With r2SCAN meta-GGA, we obtain for Sc4Ru5Al in P4/mmm an ε2^inter(3 eV) of 12 and an ε2^inter(5 eV) of 13.

Calculations on MnRhZn6 in P-6m2, No. 187 with r2SCAN meta-GGA yield an ε2^inter(3 eV) of 20 and an ε2^inter(5 eV) of 9.6.